Computed values

antifluorite K2OsBr6
functional: DFT (PBEsol)
net magnetic moment: 0.22 μB per atom

Am1 I2 (P2_1/c)
functional: DFT (r2SCAN)
net magnetic moment: 2.33 μB per atom